Computed values

r²SCAN+rVV10 gives KAuTe [Pmma] a VB1–VB2 splitting of 0.44 eV. r2SCAN meta-GGA gives Ba2SrTc2N6 [C2/m] a VB1–VB2 splitting of 0.22 eV. r2SCAN meta-GGA predicts that Li4HfGeO6 [C2, monoclinic] has a VB1–VB2 splitting of 0.01 eV. r²SCAN+rVV10 predicts that CsRbPdCl4 [Pmmm, orthorhombic] has a VB1–VB2 splitting of 0.00 eV. r²SCAN+rVV10 predicts that BaAg2SiSe2S2 [C2] has a VB1–VB2 splitting of 1.49 eV. r²SCAN+rVV10 gives K3Nd2AcTe6 [C2/m] a VB1–VB2 splitting of 0.00 eV. r2SCAN meta-GGA gives MgNbIrZn [F-43m, cubic] a VB1–VB2 splitting of 0.00 eV. r²SCAN+rVV10 predicts that PbBi2S4 [Pnma] has a VB1–VB2 splitting of 0.00 eV. r2SCAN meta-GGA predicts that Li3Tl2RhO6 [C2/m, monoclinic] has a VB1–VB2 splitting of 0.02 eV. r2SCAN meta-GGA gives Na3DyBi2S6 [C2/m, monoclinic] a VB1–VB2 splitting of 0.41 eV. r²SCAN+rVV10 predicts that C14H11NO3 [P21, monoclinic] has a VB1–VB2 splitting of 0.00 eV. r2SCAN meta-GGA predicts that Cu2Ta4O11 [C2/c, monoclinic] has a VB1–VB2 splitting of 0.15 eV. r²SCAN+rVV10 predicts that NaInZrBr6 [P-31c] has a VB1–VB2 splitting of 0.50 eV. r2SCAN meta-GGA predicts that Ag2In2SiS6 [Cc, monoclinic] has a VB1–VB2 splitting of 0.09 eV. r²SCAN+rVV10 gives Ba2SrAs4 [Fdd2, orthorhombic] a VB1–VB2 splitting of 0.05 eV. r²SCAN+rVV10 predicts that C22H30NiS4 [P-1, triclinic] has a VB1–VB2 splitting of 0.50 eV.